Calculations on a neutral tellurium-on-bromine antisite defect (Te<sub>Br</sub>) in monoclinic SbTeBr (No. 12) (36-atom supercell, referenced to the pure elements) with r²SCAN+D4+SOC (remark: doubtful: it includes the strain energy of another functional's geometry) yield a formation energy of 1.35 eV.
With HSE06, we obtain for a neutral aluminum vacancy (V<sub>Al</sub>) in orthorhombic Ca<sub>2</sub>GaAl (No. 63) (32-atom supercell, referenced to the pure elements) (remark: doubtful: it includes the strain energy of another functional's geometry) a formation energy of 1.24 eV.